Simulation summary

Q: What does ωB97X-D3(BJ) give for gaseous Ni(CO)2(NCMe)⁻ (doublet, anion of: (acetonitrile)dicarbonylnickel)?
A: The length of the shortest bond between central Ni and ligand C is 1.759 Å, the longest center-to-ligand Ni–C distance is 1.781 Å, the smallest angle subtended at nickel by its carbon and nitrogen neighbours is 110 degrees and the maximum C-Ni-N angle is 134 degrees.